Computed values

* Ba$_{2}$LaTaO$_{6}$ [R$\bar{3}$], N$_{O}$ center, substitution level 1/18: r2SCAN calculated gap between filled and empty levels 1.046 eV